polar orthorhombic (Pca21) ZrO2 with Mg on 3.12% of the cation sites and compensating vacancies on 1.56% of the O sites, (111) film at +2% biaxial strain, one quasi-random Zr31MgO63 cell; r2SCAN+rVV10; ECN(Mg) 5.3; average bond distance of Mg to its bonded neighbors 2.117 Å; ECN(Zr) 6.5; average bond distance of Zr to its bonded neighbors 2.150 Å; ECN(O) 3.3; average bond distance of O to its bonded neighbors 2.150 Å